Simulation summary

A neutral platinum monovacancy (VPt) (next to 4 Co and 8 Cu) in Co-Pt-Cu compound Co₃Pt₂Cu₃ (Pmmm, #47) (32-atom cell, from the pure elements) was studied in PET-OMat-S (machine-learned potential), where its defect formation enthalpy ΔHf equals 1.83 eV. A phosphorus-on-oxygen substitution (PO) in strontium calcium iridium oxide (Sr₃CaIrO₆) (R3̄c, #167) (1 in 24) was studied in vdW-DF-cx (remark: doubtful: it includes the strain energy of another functional's geometry), where its substitution energy equals 5.39 eV. Within HSE, a neutral tellurium-on-tantalum antisite defect (TeTa) in K₃TaSeTe₃ (R3m, #160) (32-atom cell, from the pure elements) is found to have a defect formation enthalpy ΔHf of 2.64 eV. Within PET-MAD-S 1.6 (machine-learned potential), Ti₆Si₃N₂ (C2/m, #12) is found to have a GH of 68.83 GPa, a Hill Young's modulus EH of 177.9 GPa, a Γ-point frequency of the computational cell's topmost phonon branch of 618.8 cm⁻¹, a Voigt-Reuss-Hill Poisson ratio ν_VRH of 0.292, a vL (polycrystal) of 7.325 km s⁻¹ and a transverse acoustic velocity vT in polycrystalline form of 3.967 km s⁻¹. The (110) face of Co-Zn-Ga compound Co₄ZnGa₃ (P4/mmm, #123) (4.0 Å film) was studied in r²SCAN, where its magnetic moment equals 0.73 μB/atom. The (100) face of Ba-Ir-Cu compound BaIrCu (C2/m, #12) (10.6 Å film) was studied in GGA-PBEsol, where its surface formation energy equals 0.66 J/m^2. Within HSE12, a titanium-on-vanadium substitution (Ti_V) in V₂OF₄ (P1̄, #2) (1 in 8) is found to have a calculated largest Eg near the Fermi energy of 2.494 eV, a calculated electronic gap between occupied and empty levels of 2.494 eV, a net spin magnetic moment per cell of 15 μ_B and a largest single-site spin moment (m_max) of 2.328 μ_B. CuAl2O4 (Fd-3m) was studied in AM05, where its density of states within about 0.4 eV of the Fermi energy equals 0.500 states/eV per atom, its DOS spin polarization near EF equals -65.31 % and its largest single-site spin moment (m_max) equals 0.630 μ_B. The (100) face of Hf-Rh-Pd compound Hf₄RhPd (Cmmm, #65) (6.9 Å film) was studied in r²SCAN, where its average nearest-neighbor distance equals 2.737 Å, its film thickness (nucleus to nucleus) equals 4.565 Å and its minimum interatomic distance equals 2.681 Å. Within GGA-PBEsol, the (010) face of W-Co-Pt compound WCo₅Pt₆ (Cmmm, #65) (17.0 Å film) is found to have an electron work function of 5.14 eV. Within MACE-MPA-0 (machine-learned potential), Hf2TaNbCr2N6 (C2) is found to have a formation energy from the elements of -1.07 eV per atom. Within HSE, YSbO₃ (R3m, #160) is found to have a calculated bandgap energy of 4.79 eV. Within PET-OMat-S (machine-learned potential), the Ni-In-Au-Zn compound Ni₈In₃AuZn₄ (Immm, #71) is found to have a GH of 42.71 GPa, a Hill Young's modulus EH of 115.9 GPa, a Γ-point frequency of the computational cell's topmost phonon branch of 240.9 cm⁻¹, a Voigt-Reuss-Hill Poisson ratio ν_VRH of 0.357, a vL (polycrystal) of 4.458 km s⁻¹ and a transverse acoustic velocity vT in polycrystalline form of 2.102 km s⁻¹. A neutral selenium-on-iridium antisite defect (SeIr) in La₈Ir₃Te₄Se (R3̄m, #166) (32-atom cell) was studied in r²SCAN, where its density of states within about 0.4 eV of the Fermi energy equals 0.651 states/eV per atom. Within r²SCAN-L, the Mg-Hf-Cu-Zn compound MgHfCuZn (F4̄3m, #216) (remark: doubtful) is found to have a density of states within about 0.4 eV of the Fermi energy of 0.372 states/eV per atom. Within HISS, a neutral antimony-on-copper antisite defect (SbCu) in nickel copper tin antimonide (Ni₈CuSn₂Sb) (Cm, #8) (48-atom cell) is found to have a density of states within about 0.4 eV of the Fermi energy of 0.352 states/eV per atom.